Simulation summary

crystal, symmetry, system, theory, remark, result
tetragonal vanadium hydride V₂H, I4₁/amd, geometry optimized at the r²SCAN level, LAK + Boltzmann transport with a constant mean free path, the same calculation in r2SCAN missed its lab check, "295 K Hall concentration (unsigned, from the mean Hall coefficient) 4.15 ×10²² cm⁻³; Hall mobility per nm of mean free path at 295 K 1.92 cm²/(V s)"
elementary step SiBr₂Cl₂* + * → SiBr₂Cl* + Cl* on C54-TiSi₂(111) with Si termination, -, -, r2SCAN+rVV10//rev-vdW-DF2, not checked against measurements, energy of reaction with all species adsorbed separately -0.71 eV
first intermediate in the aqueous cleavage of the B-N bond of B(NH2)(OH)-NHB(NH2)2 (a cluster model of boron nitride) by acid hydrolysis with H3O⁺, -, "3 further explicit waters, etchant at 1 mol/L, associative path; at this point: adduct", B3LYP-D4/C-PCM, -, B-N bond distance (bond to the leaving group) 1.486 Å
a-Ga₂O₃, -, "O atom (neighbours Ga at 1.88 Å (which has 5 O), Ga at 1.94 Å (5 O), Ga at 1.96 Å (5 O); 2.52 Å from the defect) at interstitial H (charge -1; as H on metal; nearest metals Ga at 1.6 Å, Ga at 2.1 Å, Ga at 2.8 Å, Ga at 2.8 Å and Ga at 3.5 Å)", DFT-r2SCAN, such values missed their lab check; a learned potential made the glass; usually not the lowest form at this charge, ¹⁷O C_Q 4.08 MHz; quadrupolar asymmetry parameter ηQ 0.42